Q: What does ωB97X-D3(BJ) give for gaseous PCl2(NiPr2)⁻ (doublet, anion of: dichloro(diisopropylamino)phosphine)?
A: The Hirshfeld charge of the phosphorus atom is 0.14 e, the minimum Hirshfeld atomic charge q(Cl) is -0.46 e, the Hirshfeld charge of the most positive chlorine atom is -0.45 e, the Hirshfeld fragment charge, NiPr₂ is -0.24 e, the Hirshfeld spin population on the P atom is 0.70 and the integrated spin density on each Cl atom (Hirshfeld partitioning) is 0.09.